Simulation summary

At the r2SCAN+U+rVV10 level, CsFe2PdCl8 (space group C2/m) shows a mean Bader basin volume V<sub>Bader</sub> of Cs of 37.7 Å^3, a mean Bader basin volume V<sub>Bader</sub> of Fe of 11.1 Å^3, a mean Bader basin volume V<sub>Bader</sub> of Pd of 21.2 Å^3 and a mean Bader basin volume V<sub>Bader</sub> of Cl of 30.9 Å^3. At the r2SCAN+U level, Ni<sub>2</sub>NbBO<sub>6</sub> (space group Pnma) shows a mean Bader basin volume V<sub>Bader</sub> of Ni of 8.8 Å^3, a mean Bader basin volume V<sub>Bader</sub> of Nb of 9.4 Å^3, a mean Bader basin volume V<sub>Bader</sub> of B of 1.2 Å^3 and a mean Bader basin volume V<sub>Bader</sub> of O of 11.6 Å^3. At the r²SCAN level, Rb<sub>2</sub>KOsO<sub>4</sub> (space group I4/mmm) shows a mean Bader basin volume V<sub>Bader</sub> of Rb of 24.4 Å^3, a mean Bader basin volume V<sub>Bader</sub> of K of 20.2 Å^3, a mean Bader basin volume V<sub>Bader</sub> of Os of 20.7 Å^3 and a mean Bader basin volume V<sub>Bader</sub> of O of 16.2 Å^3. At the r²SCAN level, Gd4N2SeS2 (space group C2/m) shows a mean Bader basin volume V<sub>Bader</sub> of Gd of 17.2 Å^3, a mean Bader basin volume V<sub>Bader</sub> of N of 18.6 Å^3, a mean Bader basin volume V<sub>Bader</sub> of Se of 29.6 Å^3 and a mean Bader basin volume V<sub>Bader</sub> of S of 33.6 Å^3. According to r²SCAN, Au2Zn2Ga (space group Pmmn) has a mean Bader basin volume V<sub>Bader</sub> of Au of 22.6 Å^3, a mean Bader basin volume V<sub>Bader</sub> of Zn of 13.9 Å^3 and a mean Bader basin volume V<sub>Bader</sub> of Ga of 14.6 Å^3. According to r2SCAN+U+rVV10, Cr<sub>3</sub>H<sub>9</sub>S<sub>2</sub>O<sub>15</sub> (space group P1) has a mean Bader basin volume V<sub>Bader</sub> of Cr of 7.7 Å^3, a mean Bader basin volume V<sub>Bader</sub> of H of 1.7 Å^3, a mean Bader basin volume V<sub>Bader</sub> of S of 3.5 Å^3 and a mean Bader basin volume V<sub>Bader</sub> of O of 13.9 Å^3. According to r²SCAN, LaCu<sub>2</sub>Au<sub>10</sub> (space group Fmmm) has a mean Bader basin volume V<sub>Bader</sub> of La of 20.5 Å^3, a mean Bader basin volume V<sub>Bader</sub> of Cu of 11.4 Å^3 and a mean Bader basin volume V<sub>Bader</sub> of Au of 19.4 Å^3. At the r²SCAN level, Ca2CuHfSe5 (space group Cmc21) shows a mean Bader basin volume V<sub>Bader</sub> of Ca of 14.1 Å^3, a mean Bader basin volume V<sub>Bader</sub> of Cu of 13.6 Å^3, a mean Bader basin volume V<sub>Bader</sub> of Hf of 13.2 Å^3 and a mean Bader basin volume V<sub>Bader</sub> of Se of 30.7 Å^3. At the r²SCAN level, Ba<sub>3</sub>SrMg (space group C2/m) shows a mean Bader basin volume V<sub>Bader</sub> of Ba of 47.7 Å^3, a mean Bader basin volume V<sub>Bader</sub> of Sr of 70.4 Å^3 and a mean Bader basin volume V<sub>Bader</sub> of Mg of 60.4 Å^3. According to r²SCAN, Ca<sub>2</sub>ScNi<sub>3</sub>As<sub>4</sub> (space group P-4m2) has a mean Bader basin volume V<sub>Bader</sub> of Ca of 13.6 Å^3, a mean Bader basin volume V<sub>Bader</sub> of Sc of 11.3 Å^3, a mean Bader basin volume V<sub>Bader</sub> of Ni of 15.1 Å^3 and a mean Bader basin volume V<sub>Bader</sub> of As of 23.4 Å^3. At the r²SCAN level, V<sub>2</sub>MoMn<sub>3</sub>B<sub>4</sub> (space group Amm2) shows a mean Bader basin volume V<sub>Bader</sub> of V of 8.8 Å^3, a mean Bader basin volume V<sub>Bader</sub> of Mo of 12.6 Å^3, a mean Bader basin volume V<sub>Bader</sub> of Mn of 10.1 Å^3 and a mean Bader basin volume V<sub>Bader</sub> of B of 9.2 Å^3. According to r²SCAN, Li<sub>2</sub>SnN<sub>2</sub> (space group P-3m1) has a mean Bader basin volume V<sub>Bader</sub> of Li of 2.9 Å^3, a mean Bader basin volume V<sub>Bader</sub> of Sn of 11.6 Å^3 and a mean Bader basin volume V<sub>Bader</sub> of N of 16.2 Å^3.